DFT results

r2SCAN + Landauer transport run on P at the Σ9 (221)[1-10] symmetric tilt grain boundary in fcc Cu, substituting for Cu, 5.21 solute atoms per nm² (remark: this method missed its lab check on pure metals' clean boundaries; may not be converged) finished: solute-induced increase in specific grain boundary resistance = 0.301 fΩ m², Sharvin-corrected specific resistance = 0.550 fΩ m², average electron reflection coefficient = 38.5 %, Landauer conductance per unit area = 0.6996 ×10¹⁵ S/m²
PBEsol + Landauer transport run on Mn segregated to the Σ11 (113)[1-10] symmetric tilt GB in face-centred cubic Ir, substitutional at Ir site, 8.16 solute atoms/nm² (remark: the same calculation in r2SCAN missed its lab check on pure metals' clean boundaries; what a magnetic solute adds depends strongly on the functional; may not be converged) finished: solute-induced increase in specific grain boundary resistance = 0.246 fΩ m², Sharvin-corrected specific resistance = 0.524 fΩ m², average electron reflection coefficient = 51.7 %, Landauer conductance per unit area = 0.9865 ×10¹⁵ S/m²
LAK + Landauer transport run on P solute at the bcc Mo Σ3 (110) twist boundary, substitutional at Mo site, 2.37 solute atoms/nm² (remark: the same calculation in r2SCAN missed its lab check on pure metals' clean boundaries; the solute changed the boundary's structure; may not be converged) finished: solute-induced increase in specific grain boundary resistance = 0.196 fΩ m², Sharvin-corrected specific resistance = 0.988 fΩ m², average electron reflection coefficient = 52.3 %, Landauer conductance per unit area = 0.5299 ×10¹⁵ S/m²
r2SCAN + Landauer transport run on Cl on the Ti sublattice at the (131) twin in C54 TiSi2, 1.37 solute atoms nm⁻², cell setting with a shortest and c longest (remark: this method missed its lab check on pure metals' clean boundaries; may not be converged) finished: solute-induced increase in specific grain boundary resistance = 0.020 fΩ m², Sharvin-corrected specific resistance = 1.96 fΩ m², average electron reflection coefficient = 55.0 %, Landauer conductance per unit area = 0.2805 ×10¹⁵ S/m²
r2SCAN + Landauer transport run on Mn at the symmetric tilt GB in hcp Ru with boundary plane (11-23) and tilt axis [1-100], substitutional at Ru site, 1.21 solute atoms/nm² (remark: this method missed its lab check on pure metals' clean boundaries; what a magnetic solute adds depends strongly on the functional; may not be converged) finished: solute-induced increase in specific grain boundary resistance = 0.003 fΩ m², Sharvin-corrected specific resistance = 0.653 fΩ m², average electron reflection coefficient = 53.2 %, Landauer conductance per unit area = 0.8152 ×10¹⁵ S/m²
PBEsol + Landauer transport run on S substituting for Al at the Σ11 (113)[1-10] symmetric tilt grain boundary in L12 Al3Sc, solute concentration per unit boundary area: 0.9 nm⁻² (remark: the same calculation in r2SCAN missed its lab check on pure metals' clean boundaries; may not be converged) finished: solute-induced increase in specific grain boundary resistance = 0.050 fΩ m², Sharvin-corrected specific resistance = 1.77 fΩ m², average electron reflection coefficient = 50.4 %, Landauer conductance per unit area = 0.2853 ×10¹⁵ S/m²
PBEsol + Landauer transport run on Si_Al defect at the Σ9 (221)[1-10] symmetric tilt GB in CsCl-type NiAl, solute concentration per unit boundary area: 1.35 nm⁻² (remark: the same calculation in r2SCAN missed its lab check on pure metals' clean boundaries; a lower structure may exist; may not be converged) finished: solute-induced increase in specific grain boundary resistance = -0.050 fΩ m², Sharvin-corrected specific resistance = 1.01 fΩ m², average electron reflection coefficient = 51.9 %, Landauer conductance per unit area = 0.5120 ×10¹⁵ S/m²
PBEsol + Landauer transport run on Si substituting for Al at the (211) twin boundary in θ-CuAl2, 2.71 solute atoms per nm² (remark: the same calculation in r2SCAN missed its lab check on pure metals' clean boundaries; may include another fault beside the boundary; may not be converged) finished: solute-induced increase in specific grain boundary resistance = 0.048 fΩ m², Sharvin-corrected specific resistance = 0.914 fΩ m², average electron reflection coefficient = 47.4 %, Landauer conductance per unit area = 0.5189 ×10¹⁵ S/m²
PBEsol + Landauer transport run on S substituting for Ru at the Σ3 (112)[1-10] symmetric tilt grain boundary in CsCl-type RuAl, solute concentration per unit boundary area: 1.15 nm⁻² (remark: the same calculation in r2SCAN missed its lab check on pure metals' clean boundaries; may not be converged) finished: solute-induced increase in specific grain boundary resistance = 0.248 fΩ m², Sharvin-corrected specific resistance = 0.870 fΩ m², average electron reflection coefficient = 54.3 %, Landauer conductance per unit area = 0.6237 ×10¹⁵ S/m²
PBEsol + Landauer transport run on fcc Rh Σ3(112)[1-10] symmetric tilt GB with Cl solute, substitutional at Rh site, 2.83 solute atoms/nm² (remark: the same calculation in r2SCAN missed its lab check on pure metals' clean boundaries; may not be converged) finished: solute-induced increase in specific grain boundary resistance = 0.109 fΩ m², Sharvin-corrected specific resistance = 0.494 fΩ m², average electron reflection coefficient = 53.2 %, Landauer conductance per unit area = 1.076 ×10¹⁵ S/m²
r2SCAN + Landauer transport run on Mo_Si substitutional defect at the (110) twin boundary of MnP-type NiSi, solute concentration per unit boundary area: 2.94 nm⁻² (remark: this method missed its lab check on pure metals' clean boundaries; may not be converged) finished: solute-induced increase in specific grain boundary resistance = 0.9 fΩ m², Sharvin-corrected specific resistance = 2.07 fΩ m², average electron reflection coefficient = 55.6 %, Landauer conductance per unit area = 0.2686 ×10¹⁵ S/m²
PBEsol + Landauer transport run on interstitial C at the 52.2° Σ75 asymmetric GB in bcc W with (3 -4 0)/(2 -11 10) planes, ML-potential energy ranking 96 of 135 (1 = lowest energy), solute loading 0.66 atoms per nm² (remark: the same calculation in r2SCAN missed its lab check on pure metals' clean boundaries) finished: solute-induced increase in specific grain boundary resistance = 0.017 fΩ m², Sharvin-corrected specific resistance = 1.49 fΩ m², mean electron reflectivity seen from the (3 -4 0) grain = 56.9 %, mean electron reflectivity seen from the (2 -11 10) grain = 57.5 %, Landauer conductance per unit area = 0.3827 ×10¹⁵ S/m²